Computed values

Ga at an Ti site in a-Ru₅₀Ti₅₀ (mean value over the sites sampled) was studied in RPBE on r2SCAN geometries (remark: the same calculation in r2SCAN missed its lab check; a learned potential made the glass; only 1 site gave a value; sites were chosen for an easy hop of the host's atom), where its activation energy of the vacancy hop relative to Ti's own (barrier difference less binding) equals -0.15 eV.